compound, symmetry, case, theory, remark, result
NiTi2O5 (nickel titanium oxide), Cmcm, "substitutional nitrogen impurity at the oxygen site (next to 1 Ni and 3 Ti), 1 in 30", r2SCAN, -, a-axis length 3.792 angstrom; unit cell dimension b 9.553 angstrom; length of lattice vector c 9.885 angstrom; mean dopant–neighbour distance over the 4 closest atoms 1.999 angstrom; relative change in volume per atom -0.278 %
ordered Zr0.25Ti0.75Te2, -, two-dimensional crystal, r2SCAN, -, a-axis length 7.717 angstrom; thickness t measured between outermost atomic centres 3.457 angstrom
2H-vanadium disulfide, -, "substitutional scandium impurity at the vanadium site, 1 in 8", r²SCAN+D3(BJ), -, a-axis length 3.223 angstrom; length of lattice vector c 11.93 angstrom; mean dopant–neighbour distance over the 6 closest atoms 2.486 angstrom; relative change in volume per atom 2.670 %
KMnCl3, P-1, "Fe substituting for Mn, 1 in 6", r2SCAN, -, a-axis length 5.915 angstrom; unit cell dimension b 7.517 angstrom; length of lattice vector c 8.080 angstrom; mean dopant–neighbour distance over the 4 closest atoms 2.315 angstrom; relative change in volume per atom -1.085 %
PbN2S2, P212121, "Se substituting for S (1-fold site), 1 in 16", r²SCAN+rVV10, -, a-axis length 4.143 angstrom; unit cell dimension b 7.489 angstrom; length of lattice vector c 12.72 angstrom; average distance from the impurity site to its closest neighbour 1.875 angstrom; relative change in volume per atom 1.006 %
Sr3CaAl8, P3m1, "Na substituting for Sr (next to 12 Al and 4 Sr), 1 in 9", r2SCAN, -, a-axis length 5.802 angstrom; length of lattice vector c 9.396 angstrom; mean dopant–neighbour distance over the 16 closest atoms 3.423 angstrom; relative change in volume per atom -0.943 %
ordered Hf0.5Zr0.5NbS4, C2/m, -, r²SCAN+D3(BJ), -, a-axis length 24.20 angstrom; unit cell dimension b 3.513 angstrom; length of lattice vector c 6.095 angstrom
AsS, C2/m, -, rVV10, -, a-axis length 12.90 angstrom; unit cell dimension b 3.462 angstrom; length of lattice vector c 4.372 angstrom
Sr2RuAlO6 (strontium ruthenium aluminum oxide), Fm-3m, -, r2SCAN, not the ground state, a-axis length 7.707 angstrom
Ta3RhPt2 intermetallic, P4/mmm, -, r2SCAN, -, a-axis length 2.815 angstrom; length of lattice vector c 12.08 angstrom; D_calc 17.98 g/cm³; mean nearest-neighbour distance 2.793 angstrom; average distance from Rh to its 12 nearest neighbors 2.786 angstrom
Ag4CdGe2S7, Cc, "substitutional zinc impurity at the germanium site (site 2 of 2), 1 in 4", r2SCAN, -, a-axis length 17.47 angstrom; unit cell dimension b 6.829 angstrom; length of lattice vector c 10.61 angstrom; mean dopant–neighbour distance over the 4 closest atoms 2.321 angstrom; relative change in volume per atom -0.394 %
Cd3Hg2S4Se, F222, "Zn substituting for Cd (site 2 of 2), 1 in 9", r2SCAN, -, a-axis length 5.913 angstrom; unit cell dimension b 5.914 angstrom; length of lattice vector c 29.57 angstrom; mean dopant–neighbour distance over the 4 closest atoms 2.358 angstrom; relative change in volume per atom -1.712 %
Sn2GeSi11, Cm, -, r2SCAN, -, a-axis length 6.875 angstrom; unit cell dimension b 3.968 angstrom; length of lattice vector c 22.90 angstrom
TiCoAl4 intermetallic, -, "(010)-oriented film, about 10 Å thick (on the ordered crystal's own axes)", PBEsol, -, a-axis length 3.812 angstrom; unit cell dimension b 11.39 angstrom; mean nearest-neighbour distance 2.512 angstrom; thickness t measured between outermost atomic centres 8.131 angstrom
ordered CuGa0.5Al0.5S2, I-42m, -, r2SCAN, -, a-axis length 5.249 angstrom; length of lattice vector c 10.70 angstrom
BaCu2Te2, Pnma, "Sb substituting for Te (site 1 of 2), 1 in 16", r2SCAN, -, a-axis length 10.14 angstrom; unit cell dimension b 4.434 angstrom; length of lattice vector c 11.50 angstrom; mean dopant–neighbour distance over the 4 closest atoms 2.575 angstrom; relative change in volume per atom -0.063 %